[rev-vdW-DF2] SnAu₂H₈ in P1̄, no. 2, -1.6% strain applied along the [100] axis: E_strained − E_unstrained = 0.423 meV per atom, uniaxial tensile stress (negative in compression) = -0.489 GPa